When Pd3TeSe3 (R3m) (spin-orbit: if heavy) is calculated with the Boltzmann equation for a metal (r2SCAN, scaled by Ziman's formula, with PBEsol's spin-orbit correction), the Ziman resistivity ρe-ph at T = 77 K (r²SCAN plus SOC correction, if any) is 4.52 μΩ cm.
We ran the Boltzmann equation for a metal (r2SCAN, scaled by Ziman's formula, with PBEsol's spin-orbit correction) on Lu3BiSb2 (P-3m1) (spin-orbit: if heavy) and found that its Ziman resistivity ρe-ph at T = 77 K (r²SCAN plus SOC correction, if any) is 5.16 μΩ cm.
When HfZr3N4 (P-3m1) (spin-orbit: if heavy) is calculated with the Boltzmann equation for a metal (r2SCAN, scaled by Ziman's formula, with PBEsol's spin-orbit correction), the Ziman resistivity ρe-ph at T = 77 K (r²SCAN plus SOC correction, if any) is 2.41 μΩ cm.
When Sc3TeS (P21/m) is calculated with the Boltzmann equation for a metal (r2SCAN, scaled by Ziman's formula, with PBEsol's spin-orbit correction), the Ziman resistivity ρe-ph at T = 77 K (r²SCAN plus SOC correction, if any) is 11.81 μΩ cm.
We ran the Boltzmann equation for a metal (r2SCAN, scaled by Ziman's formula, with PBEsol's spin-orbit correction) on Ir2Si (Fm-3m) (spin-orbit: if heavy) and found that its Ziman resistivity ρe-ph at T = 77 K (r²SCAN plus SOC correction, if any) is 1.57 μΩ cm.
When Rh3GaBi2 (P-62m) (spin-orbit: if heavy) is calculated with the Boltzmann equation for a metal (r2SCAN, scaled by Ziman's formula, with PBEsol's spin-orbit correction), the Ziman resistivity ρe-ph at T = 77 K (r²SCAN plus SOC correction, if any) is 5.47 μΩ cm.
When hafnium trialuminide (HfAl3) (I4/mmm) (spin-orbit: if heavy) is calculated with the Boltzmann equation for a metal (r2SCAN, scaled by Ziman's formula, with PBEsol's spin-orbit correction), the Ziman resistivity ρe-ph at T = 77 K (r²SCAN plus SOC correction, if any) is 1.55 μΩ cm.
When Mg3Ta3W2Au4 (P4/mmm) (spin-orbit: if heavy) is calculated with the Boltzmann equation for a metal (r2SCAN, scaled by Ziman's formula, with PBEsol's spin-orbit correction), the Ziman resistivity ρe-ph at T = 77 K (r²SCAN plus SOC correction, if any) is 5.18 μΩ cm.
When Hf3AlN (Cmcm) is calculated with the Boltzmann equation for a metal (r2SCAN, scaled by Ziman's formula, with PBEsol's spin-orbit correction), the Ziman resistivity ρe-ph at T = 77 K (r²SCAN plus SOC correction, if any) is 4.78 μΩ cm.
We ran the Boltzmann equation for a metal (r2SCAN, scaled by Ziman's formula, with PBEsol's spin-orbit correction) on fluorite-type PtSn2 (Fm-3m) (spin-orbit: if heavy) and found that its Ziman resistivity ρe-ph at T = 77 K (r²SCAN plus SOC correction, if any) is 3.02 μΩ cm.
When Ir2SnSb (Pmc21) is calculated with the Boltzmann equation for a metal (r2SCAN, scaled by Ziman's formula, with PBEsol's spin-orbit correction), the Ziman resistivity ρe-ph at T = 77 K (r²SCAN plus SOC correction, if any) is 4.03 μΩ cm.
When PtAuTe2 (R3m) (spin-orbit: if heavy) is calculated with the Boltzmann equation for a metal (r2SCAN, scaled by Ziman's formula, with PBEsol's spin-orbit correction), the Ziman resistivity ρe-ph at T = 77 K (r²SCAN plus SOC correction, if any) is 3.47 μΩ cm.
When Ba8Rh2Pt (C2/m) is calculated with the Boltzmann equation for a metal (r2SCAN, scaled by Ziman's formula, with PBEsol's spin-orbit correction), the Ziman resistivity ρe-ph at T = 77 K (r²SCAN plus SOC correction, if any) is 18.29 μΩ cm.
We ran the Boltzmann equation for a metal (r2SCAN, scaled by Ziman's formula, with PBEsol's spin-orbit correction) on TaMo (Imma) (spin-orbit: if heavy) and found that its Ziman resistivity ρe-ph at T = 77 K (r²SCAN plus SOC correction, if any) is 1.04 μΩ cm.
When TlPt3O6 (Cmmm) (spin-orbit: if heavy) is calculated with the Boltzmann equation for a metal (r2SCAN, scaled by Ziman's formula, with PBEsol's spin-orbit correction), the Ziman resistivity ρe-ph at T = 77 K (r²SCAN plus SOC correction, if any) is 40.42 μΩ cm.
We ran the Boltzmann equation for a metal (r2SCAN, scaled by Ziman's formula, with PBEsol's spin-orbit correction) on TaMo2N (P4/nmm) (spin-orbit: if heavy) and found that its Ziman resistivity ρe-ph at T = 77 K (r²SCAN plus SOC correction, if any) is 1.93 μΩ cm.
When YHfTaB6 (P6mm) (spin-orbit: if heavy) is calculated with the Boltzmann equation for a metal (r2SCAN, scaled by Ziman's formula, with PBEsol's spin-orbit correction), the Ziman resistivity ρe-ph at T = 77 K (r²SCAN plus SOC correction, if any) is 0.87 μΩ cm.
We ran the Boltzmann equation for a metal (r2SCAN, scaled by Ziman's formula, with PBEsol's spin-orbit correction) on Hf2NbHgB4 (R-3m) (spin-orbit: if heavy) and found that its Ziman resistivity ρe-ph at T = 77 K (r²SCAN plus SOC correction, if any) is 2.18 μΩ cm.
When Pt3TeSe2 (P-3m1) (spin-orbit: if heavy) is calculated with the Boltzmann equation for a metal (r2SCAN, scaled by Ziman's formula, with PBEsol's spin-orbit correction), the Ziman resistivity ρe-ph at T = 77 K (r²SCAN plus SOC correction, if any) is 4.45 μΩ cm.
We ran the Boltzmann equation for a metal (r2SCAN, scaled by Ziman's formula, with PBEsol's spin-orbit correction) on Sc3P2Te (P-3m1) (spin-orbit: if heavy) and found that its Ziman resistivity ρe-ph at T = 77 K (r²SCAN plus SOC correction, if any) is 1.71 μΩ cm.
When Li2Y2MgHfZr2N7 (R3m) (spin-orbit: if heavy) is calculated with the Boltzmann equation for a metal (r2SCAN, scaled by Ziman's formula, with PBEsol's spin-orbit correction), the Ziman resistivity ρe-ph at T = 77 K (r²SCAN plus SOC correction, if any) is 3.21 μΩ cm.
We ran the Boltzmann equation for a metal (r2SCAN, scaled by Ziman's formula, with PBEsol's spin-orbit correction) on YThAs2 (I41/amd) and found that its Ziman resistivity ρe-ph at T = 77 K (r²SCAN plus SOC correction, if any) is 2.71 μΩ cm.
We ran the Boltzmann equation for a metal (r2SCAN, scaled by Ziman's formula, with PBEsol's spin-orbit correction) on La2AsTe (R-3m) (spin-orbit: if heavy) and found that its Ziman resistivity ρe-ph at T = 77 K (r²SCAN plus SOC correction, if any) is 5.44 μΩ cm.
When Hf4N (Pm-3m) is calculated with the Boltzmann equation for a metal (r2SCAN, scaled by Ziman's formula, with PBEsol's spin-orbit correction), the Ziman resistivity ρe-ph at T = 77 K (r²SCAN plus SOC correction, if any) is 6.34 μΩ cm.